Calculated properties

Calculations on the strontium copper ruthenium oxide SrCuRuO5 (No. 15) with r2SCAN+U yield a magnetic moment at the Cu site of -0.55 Bohr magnetons and a magnetic moment at the Ru site of 0.97 Bohr magnetons.

Calculations on the Co-Ir compound Co5Ir (No. 38) with DFT-r2SCAN yield a magnetic moment at the Ir site of 0.61 Bohr magnetons.